With GFN1-xTB (tight binding), we obtain for Ga5P2As2Sb (I-4m2, No. 119) a bulk modulus K of 61 GPa.
Calculations on RhZr2Mg (P4mm, No. 99) (+1% strain applied along the [110] axis) with PET-OMAD-S (machine-learned potential) yield a lowest zone-center optical phonon frequency (negative if imaginary) of 119.7 cm-1.
With MACE-MPA-0 (machine-learned potential), we obtain for ZrLaBa2O6 (C2/m, No. 12) (-2.4% strain applied along the [010] axis) (remark: without LO-TO splitting) a highest optical phonon frequency at Γ of 633 cm-1.
Calculations on Zn3HgS2Se2 (P3m1, No. 156) with DFT-r2SCAN yield a volume per atom of 22.7 Å³/atom.